HSE06 run on WS₂ (P6₃/mmc, hexagonal), interstitial copper diffusion, bulk 2H, singly positive finished: migration barrier within the (0 0 1) plane = 0.38 eV
r2SCAN run on 4H-SiC, complex of an arsenic-for-silicon substitution and antisite silicon on the carbon sublattice (remark: As_Si–Si_C can rearrange into a lower defect) finished: metastable acceptor level (0/−1) above Ev = 2.64 eV
HSE06 run on monoclinic TaBiBa₂O₆, tin-for-bismuth substitution (remark: The perfect crystal gains by a distortion that a defect or a carrier set off in another calculation, so it is probably unstable at 0 K, and these numbers are for the undistorted form) finished: transition level (+1/−1) above Ev = 2.48 eV, transition level (+1/−1) below Ec = 1.05 eV
r2SCAN+rVV10 with HSE06 band edges run on InMg₂AgSe₄ (I4̄2m, tetragonal), antisite magnesium on the silver sublattice, in the growth that favours it most finished: defect formation energy E^f for a mid-gap Fermi level = 0.02 eV
r2SCAN+rVV10 with HSE06 band edges run on C₁₀H₁₄N₈O₄S₂ (P2₁/c, monoclinic), nitrogen vacancy, site 4e at 0.04 0.16 0.6 (remark: further charges may be stable) finished: ZPL (h⁺ capture at q = -1) = 2.63 eV, Franck–Condon shift for hole capture at charge -1 = 0.77 eV, mean phonon energy ħω for hole capture at q = -1 = 90 meV, ΔEb (classical, nonradiative hole capture, q = -1) = 1.11 eV, peak emission energy Eem for hole capture at charge -1 (if radiative) = 1.85 eV, full width at half maximum of the emission band at room temperature for hole capture at charge -1 = 0.64 eV
HSE06 run on GaTe0.636Se0.364 (P63/mmc), random alloy finished: computed bandgap energy = 1.27 eV
r2SCAN run on Mg₃La (Fm3̄m, cubic), (100)-oriented surface, half a layer of Mg termination above LaMg finished: vacuum work function = 3.42 eV
r2SCAN with HSE06 band edges run on Zn₂Cu₂Ca₃As₄ (P3̄m1, trigonal), lithium-for-calcium substitution, site 2c at 0 0 0.27, in the growth that favours it most finished: energy of formation for net charge 0 with the electron chemical potential at the VBM = -0.03 eV, energy of formation for net charge -1 with the electron chemical potential at the VBM = -0.01 eV
r2SCAN run on SnTi₂ (P6₃/mmc, hexagonal), (0001)-oriented surface, Ti termination above TiSn finished: vacuum work function = 3.05 eV
r2SCAN with HSE06 band edges run on Ga₇InN₈ (Cm, monoclinic), oxygen-for-nitrogen substitution, site 2a at 0.27 0 0.67, in equilibrium with the phases into which the crystal would decompose finished: defect formation energy E^f for a mid-gap Fermi level = 0.21 eV
r2SCAN run on V₃BiSr₂O₁₁ (P1̄, triclinic), (001)-oriented surface, O termination above O and SrBiO finished: surface energy = 0.41 J m-2
r2SCAN run on NbLiO₂ (P6₃/mmc, hexagonal), (101̄1)-oriented surface, half a layer of Li termination above Nb, from the bulk band edges finished: ionization energy = 3.56 eV